Calculated properties

At the HSE06 level, MnFe$_{3}$ (space group Pm-3m, No. 221) shows a calculated energy gap of 0.00 eV.

According to HSE06, RuCuGa (space group P4/nmm, No. 129) has a DOS within ~0.2 eV of E$_{F}$ of 0.477 states/eV per atom.

According to PET-OMat-S (machine-learned potential), Sc2ZrZnN (space group P4/mmm) has a formation energy per atom of -0.96 eV per atom.

At the optB88-vdW level, HfTa2Ru3 (space group P4/mmm) (on the lattice of HfZr2Ru3) shows a DOS within ~0.2 eV of E$_{F}$ of 1.281 states/eV per atom.

According to MVS, Ga4N3As (space group P3m1) (+3% uniaxial strain along [1-100], other dimensions held) has a calculated energy gap of 0.00 eV.

According to PBEsol, CdZnSe2 (space group P-4m2) (+2% biaxial strain in the (001) plane, other dimensions held) (remark: doubtful) has a low-frequency dielectric constant of 12.9.

At the DD-r²SCANH level, Be$_{3}$ZnSe$_{4}$ (space group P-43m, No. 215) (at 10 gigapascals) shows a calculated direct band gap of 3.846 eV.

According to HSE06, Mn$_{2}$AlSi (space group I4mm, No. 107) has an elastic modulus C$_{13}$ of 120.1 GPa, an elastic modulus C$_{33}$ of 401.6 GPa, an elastic modulus C$_{44}$ of 92.34 GPa, a Voigt-Reuss-Hill Poisson ratio ν$_{VRH}$ of 0.236, an isotropic aggregate V$_{P}$ of 8.031 km/s and a transverse wave speed c$_{T}$ in a polycrystalline solid of 4.721 km/s.

According to AM05, NbZr3CN3 (space group Pmm2) (remark: doubtful: the k-mesh, or the interpolation on it, may be too coarse) has a DOS within ~0.2 eV of E$_{F}$ of 0.329 states/eV per atom.

According to r²SCAN+SOC, In3AlSe6 (space group R3) has a calculated energy gap of 0.18 eV.

At the HSE06 level, Hf3Zn (space group P4/mmm) shows a calculated energy gap of 0.00 eV.

At the r²SCAN+D3(BJ) level, Ir$_{2}$SOCl$_{2}$ (space group Pm, No. 6) (remark: doubtful: the cell and its end members may not have kept one structure) shows an enthalpy of mixing ΔH$_{mix}$ from the P3m1 end members IrSCl and IrOCl of 8.137 meV atom⁻¹.

According to LDA, TaWSe$_{3}$S (space group Pm, No. 6) (+1.5% equibiaxial strain in (001)) has a calculated energy gap of 0.00 eV.

At the PBEsol+D3 level, KCaBiI$_{6}$ (space group P312, No. 149) (+1.6% equibiaxial strain in (0001)) shows a calculated energy gap of 2.77 eV.

According to PBEsol, Sn7Sb (space group I-42m) (remark: without LO-TO splitting) has a highest phonon wavenumber at q = 0 (without LO–TO splitting) of 137 cm^-1.

According to PBEsol, Ru$_{2}$Rh (space group P6$_{3}$/mmc, No. 194) has a ρ(300 K) of 8.1 μΩ-cm.